Simulation summary

Ga<sub>6</sub>P<sub>2</sub>AsSb<sub>3</sub> (P3m1), (0001) biaxial strain, ε = +2% by MS-B86bl -> energy difference ΔE with respect to the unstrained lattice 9.542 meV atom⁻¹, direction-averaged in-plane stress σ<sub>ip</sub> (positive for tension) 2.832 GPa
ordered Sr<sub>0.5</sub>Ca<sub>0.5</sub>SO<sub>4</sub> (R-3) by PBEsol -> bulk modulus B 57 GPa
Pd<sub>3</sub>Co<sub>2</sub>In<sub>2</sub> (C2/m), (100) biaxial strain, ε = +3% by MVS -> spin polarisation near the Fermi level -58.29 %, maximum local spin moment 2.003 μ_B
ordered In<sub>0.4</sub>Al<sub>0.6</sub>N (C2/m), (001) biaxial strain, ε = -1% by GW (G0W0@r2SCAN) -> computed minimum direct energy gap 3.534 eV
HfPd<sub>5</sub>Al<sub>4</sub> (P4/mmm) by r2SCAN -> density of states N(E) averaged over approximately E<sub>F</sub> ± 0.2 eV 0.481 states/eV per atom, elastic stiffness c11 165.7 GPa, elastic stiffness c12 173.1 GPa, elastic stiffness c13 151.9 GPa, elastic stiffness c33 227.1 GPa, elastic stiffness c44 86.61 GPa
CFN (Imm2) by r2SCAN+D4 -> conduction-band effective mass 0.77 m0
AgCuCdSiS4 (I-4) by MS2 -> computed energy gap 1.1 eV
ordered Ta<sub>0.5</sub>Nb<sub>0.5</sub>Co<sub>3</sub> (Pmm2) by MACE-MPA-0 (machine-learned potential) -> mean atomic volume 12 Å³/atom
ScBiO<sub>3</sub> (C2/m) by HSE06 -> computed energy gap 3.4 eV
VTe<sub>2</sub> (P-6m2), constrained to the MoTe<sub>2</sub> lattice by HSEsol -> computed energy gap 0.7 eV
Ti6IrCu (I4/mmm) by PBEsol+DMFT -> largest long-lived d-shell local moment in the paramagnetic state 0.152 μ_B, maximum instantaneous local moment of a d shell 1.670 μ_B, mass enhancement m*/m 1.183
VW<sub>2</sub>AlC<sub>2</sub> (P6<sub>3</sub>/mmc) by r2SCAN -> E<sub>f</sub> -0.2 eV per atom
C6H22Br4N2Sn (P-1) by rVV10 -> mean atomic volume 11 Å³/atom
RuI<sub>3</sub> (P-31m) by rVV10 -> bulk modulus B 21 GPa
BaZrAs<sub>2</sub> (P6<sub>3</sub>/mmc) by HSE06 (remark: doubtful: it includes the strain energy of another functional's geometry) -> E<sub>f</sub> -1.3 eV per atom
Ni<sub>4</sub>CuIn (F-43m) by MACE-MPA-0 (machine-learned potential) -> bulk modulus B 149 GPa